DFT results

| Formula | System | Method | Remark | Result |
|---|---|---|---|---|
| Ru(0001) with a (2×2) O adlayer at quarter-monolayer coverage in hcp hollows | band of the symmetric Ru-O stretch of O bonded to Mo and two Ru (one mode per cell) at the reacting site after the step MoO2Cl2 → MoO2Cl* + Cl*, slab model with a cell area of 1.0 nm² | rev-vdW-DF2 | not checked against measurements; the product may have lower forms | infrared intensity per cell for polarization perpendicular to the surface 2.7 km/mol |
| adsorbate-free Ir(111) | band of the symmetric Ir-N stretch of NH2 bonded to two Ir (2 modes per cell) at the reacting site after the step N2H4 → NH2* + NH2* (N2H4 dissociates at its N-N bond), slab model with a cell area of 1.0 nm² | r2SCAN+rVV10 | not checked against measurements; the product may have lower forms | infrared intensity per cell for polarization perpendicular to the surface 0.1 km/mol |
| a-InGaZnO4 (6.9 OH/nm²) | band of the bend of OH bonded to In and Zn (mixed with the Ga-O stretch of O bonded to Ga and Si; the lower in wavenumber of 2 such; one mode per cell) at the reacting site after the step O-H* + O-SiH2(NHtBu)* → (O)2SiH2* + tBuNH2 (earlier: SiH2(NHtBu)2 binds at O-H and loses NHtBu as tBuNH2), slab model with a cell area of 1.2 nm² | r2SCAN+rVV10 | not checked against measurements; one small patch, and a learned potential made the glass; the product may have lower forms; less sure, as it couples to atoms that were held | infrared intensity per cell for polarization perpendicular to the surface 18 km/mol |
| bare beta-Ga2O3 (010) | band of the rock of CH3 bonded to Si (mixed with the antisymmetric Si-C stretch of CH3 bonded to Si; the 3rd highest in wavenumber of 3 such; 2 modes per cell) at the reacting site after the step SiMe3(NMe2) → SiMe3* + NMe2*, slab model with a cell area of 1.4 nm² | DFT-PBEsol | not checked against measurements; the product may have lower forms; rough, from few k-points | per-cell infrared absorption intensity summed over x and y in the surface plane 2.5 km/mol |
| SiO2(101) (α-cristobalite, 4.9 single silanols/nm²) | band of the O-H stretch of weakly hydrogen-bonded OH bonded to Si (the higher in wavenumber of 2 such; 2 modes per cell) at the reacting site before the step O-H* + SiH3(NiPr2) → O-SiH3* + HNiPr2, slab model with a cell area of 1.6 nm² | DFT-PBEsol | not checked against measurements | infrared intensity per cell for polarization perpendicular to the surface 3.4 km/mol |
| surface-hydroxylated α-Al2O3(0001) with bridge-bonded OH at an areal density of 15.3 nm⁻² | band of the bend of OH bonded to two Al and Ti (mixed with the bend of OH bonded to two Al; the 3rd highest in wavenumber of 4 such; one mode per cell) at the reacting site after the step O-SiMe3* + TiCl4 → O-TiCl3* + SiMe3Cl (earlier: SiMe3(NMe2) binds at O-H and loses NMe2 as HNMe2), slab model with a cell area of 1.4 nm² | r2SCAN+rVV10 | not checked against measurements; the product may have lower forms | infrared intensity per cell for polarization perpendicular to the surface 100 km/mol |
| bare AlN(10-10) surface | band of the C-H stretch of CH3 bonded to N (the 4th highest in wavenumber of 6 such; 2 modes per cell) at the reacting site after the step Hf(NMe2)4 → Hf(NMe2)3* + NMe2*, slab model with a cell area of 0.9 nm² | HSE06-D3(BJ) | not checked against measurements; this method's intensities are noisy here, and weak ones by twofold or more; the product may have lower forms | infrared intensity per cell for polarization perpendicular to the surface 14 km/mol |
| Si(100)-(2×1), with one OH and one H on each dimer, and every OH on the same side of the row | band of the N-C stretch of CH2 bonded to C and N (mixed with the N-C stretch of CH3 bonded to N; the higher in wavenumber of 2 such; 2 modes per cell) at the reacting site after the step O-H* + Hf(NEtMe)4 → O-Hf(NEtMe)3* + HNEtMe, 1.2 nm² cell | DFT-PBEsol | not checked against measurements; the product may have lower forms; rough, from few k-points | per-cell infrared absorption intensity summed over x and y in the surface plane 79 km/mol |
| bare GaAs(110) surface | band of the symmetric Mo-O stretch of O bonded to Ga and Mo (one mode per cell) at the reacting site after the step MoO2Cl2 → MoO2Cl* + Cl*, slab model with a cell area of 1.4 nm² | r2SCAN+rVV10 | not checked against measurements; the product may have lower forms | infrared intensity per cell for polarization perpendicular to the surface 0.0 km/mol |
| adsorbate-free Mo(110) | band of the bend of CH bonded to two C and three Mo (mixed with the bend of CH bonded to two C and two Mo; bend of CH bonded to two C, Mo and Pt; the highest in wavenumber of 4 such; 4 modes per cell) at the reacting site after the step Pt(MeCp)Me3 → Pt(MeCp)Me2* + Me*, slab model with a cell area of 1.1 nm² | rev-vdW-DF2 | not checked against measurements; other bonds also changed, which the equation doesn't show; the product may have lower forms | infrared intensity per cell for polarization perpendicular to the surface 0.3 km/mol |
| adsorbate-free Rh(111) | band of the C-H stretch of CH3 bonded to N (the higher in wavenumber of 2 such; 2 modes per cell) at the reacting site before the step NMe2* + H* → HNMe2 (earlier: HNMe2 dissociates at a bond to H), slab model with a cell area of 1.0 nm² | r2SCAN+rVV10 | not checked against measurements | infrared intensity per cell for polarization perpendicular to the surface 43 km/mol |
| β-Si3N4(0001) with NH2 and NH coverages of 6.0 and 6.0 nm⁻² | band of the antisymmetric N-H stretch of weakly hydrogen-bonded NH2 bonded to Si (one mode per cell) at the reacting site after the step N-H* + N-HfCl3* → (N)2HfCl2* + HCl (earlier: HfCl4 binds at N-H and loses Cl as HCl), slab model with a cell area of 1.5 nm² | rev-vdW-DF2 | not checked against measurements; the product may have lower forms | infrared intensity per cell for polarization perpendicular to the surface 5.0 km/mol |
| Ge(100)-(2×1), with one H on each dimer atom | band of the C-H stretch of CH2 bonded to C and N (the lower in wavenumber of 2 such; one mode per cell) at the reacting site after the step Ge-H* + Hf(NEtMe)4 → Ge-NEtMe* + HfH(NEtMe)3, 1.3 nm² cell | DFT-PBEsol | not checked against measurements; the product may have lower forms | infrared intensity per cell for polarization perpendicular to the surface 0.3 km/mol |
| Si0.5Ge0.5(100) with OH at each dimer's Si site and H at its Ge site, arranged on alternate sides of the dimer row | band of the Ge-H stretch of GeH bonded to three Si (one mode per cell) at the reacting site after the step O-H* + SiMe3(NMe2) → O-SiMe3* + HNMe2, slab model with a cell area of 1.2 nm² | r2SCAN+rVV10 | not checked against measurements; one random arrangement of the alloy; the product may have lower forms | infrared intensity per cell for polarization perpendicular to the surface 23 km/mol |
| hydroxylated hexagonal La2O3(0001), with 10.0 OH per nm² | band of the O-H stretch of OH bonded to three La (the lower in wavenumber of 2 such; one mode per cell) at the reacting site before the step O-H* + O-HfCl3* → (O)2HfCl2* + HCl (earlier: HfCl4 binds at O-H and loses Cl as HCl), 1.2 nm² cell | r2SCAN+rVV10 | not checked against measurements; one of several forms of this termination | infrared intensity per cell for polarization perpendicular to the surface 18 km/mol |
| adsorbate-free Cu(111) | band of the umbrella of CH3 bonded to Si (3 modes per cell) at the reacting site after the step SiMe3(NMe2) → SiMe3* + NMe2*, slab model with a cell area of 0.9 nm² | DFT-PBEsol | not checked against measurements; the product may have lower forms | infrared intensity per cell for polarization perpendicular to the surface 1.7 km/mol |
| OH-terminated 4H-SiC(0001) (one OH per surface Si atom) | band of the O-H stretch of hydrogen-bonded OH bonded to Hf and Si (one mode per cell) at the reacting site after the step O-H* + HfCl4 → O-HfCl3* + HCl, slab model with a cell area of 1.0 nm² | DFT-PBEsol | not checked against measurements; an idealized termination; the product may have lower forms; rough, from few k-points | per-cell infrared absorption intensity summed over x and y in the surface plane 1300 km/mol |